Simulation summary

We ran HISS on tetragonal NaIn₃P₂Te₂ (P4̄m2) (-2% biaxial strain in the (001) plane) and found that its mean atomic volume is 30 Å³ per atom.

We ran SevenNet-l3i5 (machine-learned potential) on triclinic Cs₃CuF₆ (P1̄) (remark: doubtful) and found that its mean atomic volume is 21 Å³ per atom.

When Cu2ZnSiS4 (Pmn21) (+0.75% uniaxial strain along [001]) is calculated with GW (G0W0 from r²SCAN), the computed smallest valence-to-conduction band gap at the same k-point is 2.266 eV. In the lab, unstrained Cu2ZnSiS4 (wurtz-stannite, Pmn21) shows a smallest direct gap of 3.32 eV (300 K).

When rhombohedral Ca₂Ni₃As (R3̄m) is calculated with PBEsol, the elastic stiffness coefficient c33 is 167.3 GPa, the elastic stiffness coefficient c44 is 33.38 GPa, the Voigt-Reuss-Hill Poisson ratio ν_VRH is 0.303, the longitudinal sound velocity v_l (polycrystalline) is 5.220 km s⁻¹, the transverse acoustic velocity v_T in polycrystalline form is 2.775 km s⁻¹ and the Debye characteristic temperature from elastic data is 370.7 K.

We ran mTASK on SrCaZr2O6 (Imm2) (on the lattice of SrCaTi2O6) and found that its computed electronic band gap is 5.5 eV.

We ran r²SCAN+D4 on Mg2Cd3S3Se2 (R3m) and found that its computed electronic band gap is 1.5 eV.

We ran PBEsol on Cu3AuInSn (P3m1) and found that its ρ_0λ along c is 12.07 10⁻¹⁶ Ω m².

We ran HSEsol on orthorhombic CrPd₂Ni₃P₃ (Amm2) and found that its net magnetization is 0.2 Bohr magnetons per atom.

We ran SCAN+rVV10 on rhombohedral Sn₃C₃Pb₂ (R3m) and found that its DOS near E_F (about ±0.4 eV) is 0.263 states/eV per atom.

When rhombohedral Ca₄SeTe₃ (R3m) is calculated with PET-OMat-S (machine-learned potential), the isotropic shear modulus μ (Hill approximation) is 3.83 GPa, the E_Hill is 10.96 GPa, the elastic stiffness coefficient c11 is 33.79 GPa, the elastic stiffness coefficient c12 is 23.66 GPa, the elastic stiffness coefficient c13 is 21.10 GPa and the elastic stiffness coefficient c33 is 38.18 GPa.

We ran SOGGA on B2 PdIn and found that its computed electronic band gap is 0.0 eV. Measurements on it find a band gap of 0 eV (B2, a metal, no gap).

We ran rev-vdW-DF2 on trigonal lithium monosilicide (LiSi) (P3m1) and found that its DOS near E_F (about ±0.2 eV) is 0.082 states/eV per atom.

We ran LDA on FrRb2TaO4 (I-42m) and found that its computed electronic band gap is 3.4 eV.

When rhombohedral GeBi₂Se₄ (R3̄m) is calculated with r²SCAN, the m_e* is 0.17 m_e.

When K2NaLiS2 (P-4m2) is calculated with LC-ωPBE, the computed smallest valence-to-conduction band gap at the same k-point is 9.070 eV.

We ran HSE06 on PtZnSi (P4/nmm) and found that its computed electronic band gap is 0.0 eV.

We ran HSE06 on SrCa2SnO (P4/mmm) and found that its mean atomic volume is 24 Å³ per atom.

When triclinic Pb₃Zn₃Te₄Se₂ (P1) is calculated with rVV10, the formation energy from the elements is -0.3 eV/atom.

When Ta3SnPb2Se6 (P-62m) is calculated with PBEsol, the mean atomic volume is 24 Å³ per atom.

We ran HSE06 on tetragonal vanadium diantimonide (VSb₂) (I4/mcm) (-2% biaxial strain in the (110) plane) and found that its DOS near E_F (about ±0.2 eV) is 0.431 states/eV per atom, its strain-induced change in total energy is 13.74 meV atom⁻¹ and its mean biaxial stress (tension positive) is -5.902 GPa.

We ran PET-OMat-S (machine-learned potential) on monoclinic Sr₂Ni₂Ru₂Si₃Ge (C2) (-0.75% biaxial strain in the (001) plane) and found that its mean atomic volume is 18 Å³ per atom.

When orthorhombic Sr₂ZnO₃ (Immm) (on the lattice of Ca2ZnO3) is calculated with HSE06, the computed smallest valence-to-conduction band gap at the same k-point is 4.963 eV.

When orthorhombic Ga₃Al₃P₄Sb₂ (Pmm2) is calculated with PET-MAD-S 1.6 (machine-learned potential), the formation energy from the elements is -0.5 eV/atom.

We ran PBEsol on orthorhombic Hf₂SnSiO₈ (Cmm2) and found that its reciprocal of the direction-averaged inverse hole effective mass is 1.926 m_e, its isotropic shear modulus μ (Hill approximation) is 115.7 GPa, its E_Hill is 297.1 GPa, its Voigt-Reuss-Hill Poisson ratio ν_VRH is 0.284 and its longitudinal sound velocity v_l (polycrystalline) is 6.983 km s⁻¹.